How well do first-principles methods describe orthorhombic Ni2Ge?

### Formation energy
| source | value | notes |
|---|---|---|
| PET-OMat-S (machine-learned potential) | -0.303 eV/atom | calculated |
| SevenNet-0 (machine-learned potential) | -0.327 eV/atom | calculated |
| the RPA on formation and cohesion (on PBEsol's orbitals) | -0.28 eV/atom | calculated |
| DFT (PBEsol) | -0.37 eV/atom | calculated |
| r2SCAN meta-GGA | -0.258 eV/atom | calculated |
| DFT-LDA | -0.375 eV/atom | calculated |
| SevenNet-l3i5 (machine-learned potential) | -0.327 eV/atom | calculated |
| DFT (PBE) | -0.298 eV/atom | calculated |
| experiment | -110.1 kJ/mol, or -0.3804 eV/atom | formation enthalpy |